Q: What does DD-PBE0 on HSE06 geometries give for antisite B on the N sublattice in hexagonal BN (at the measured lattice, charge +1, spin 1/2, about C1 symmetry, nucleus: B with 2 N at 1.44 to 1.45 Å and 1 B at 1.69 Å, 1.69 Å from the atom with the most spin) (remark: the state is in doubt)?
A: The a_iso(¹¹B) is -7.40 MHz, the ¹¹B anisotropic hyperfine constant b (A∥ = a + 2b) is 2.56 MHz, the C_Q(¹¹B) is 4.45 MHz and the Voronoi spin population of the atom is 0.011 electrons.

Q: What does r²SCAN on HSE06 geometries give for a B–N defect pair (B_C–N_C) in zinc blende SiC (3C polytype, charge +1, spin 1/2, about Cs symmetry, nucleus: B with 4 Si at 1.91 to 1.98 Å, part of the defect and with the most spin) (remark: in a test radical the isotropic part was over 25% off the all-electron value)?
A: The a_iso(¹¹B) is 27.8 MHz and the ¹¹B anisotropic hyperfine constant b (A∥ = a + 2b) is 20.8 MHz.